Simulation summary

wurtzite ZnO (P6₃mc, #186), N–F complex (N_O–F_O), charge +1, Cs symmetry, local vibrational mode: the only one | HSE06 at r²SCAN's lattice (remark: its lab check passed, but had no case like this) | harmonic wavenumber 631 cm-1
a-SiO₂ (4.1 OH/nm²), band of the O-H stretch of hydrogen-bonded OH bonded to Si (one mode per cell) at the reacting site after the step O-H* + (O)2Hf(C5H5)(NMe2)* → (O)3Hf(C5H5)* + HNMe2 (earlier: HfCp(NMe2)3 binds at O-H and loses NMe2 as HNMe2, then the grafted group loses NMe2 as HNMe2 to another O-H), 1.5 nm² cell | PBEsol (remark: such values missed their lab check in r2SCAN+rVV10; one small patch, and a learned potential made the glass; the product may have lower forms) | harmonic wavenumber 3456 cm-1
HfO₂(1̄11) (monoclinic, hydroxylated, terminal OH 2.3/nm², bridging OH 2.3/nm²), band of the Hf-O stretch of O bonded to two Hf and Ru (the lower in wavenumber of 2 such; one mode per cell) at the reacting site after the step O-H* + RuCp2 → O-Ru(C5H5)* + CpH, 1.3 nm² cell | rev-vdW-DF2 (remark: such values missed their lab check in r2SCAN+rVV10; the product may have lower forms; less sure, as it couples to atoms that were held) | harmonic wavenumber 499 cm-1
(110) surface of GaAs with one OH group bonded to each outermost gallium and one hydrogen atom to each outermost arsenic, band of the bend of OH bonded to Ga (the lower in wavenumber of 2 such; 2 modes per cell) at the reacting site after the step O-H* + MoO2Cl2 → O-MoO2Cl* + HCl, 1.4 nm² cell | r²SCAN+rVV10 (remark: the product may have lower forms) | harmonic wavenumber (intensity-weighted mean) 851 cm-1 | harmonic wavenumber with D in place of H 639 cm-1